We ran r²SCAN linear response, Monte Carlo on Ge1 O3 V1 (space group R$\bar{3}$) and found that its T_N (linear response) is 435 K.